First-principles data

LuYO3(1 1 0) surface (C2) (terminated by Lu3O3 over YO3, from the bulk band edges) was studied in HSE06, where its electron affinity equals 0.40 eV.

Within r²SCAN+rVV10, the (110) surface of SnGe3Te4 (Pmn21) (ending in half a plane of Te over Ge, from the bulk band edges) is found to have an electron affinity of 3.97 eV.

Within HSE06, LaNiSb(1 1 1) surface (F-43m) (terminated by a half-occupied layer of La over Ni, from the bulk band edges) is found to have an electron affinity of 1.33 eV.

AgInSeS(1 1 -1) surface (Cc) (terminated by Ag over S, from the bulk band edges) was studied in r²SCAN+rVV10, where its electron affinity equals 5.06 eV.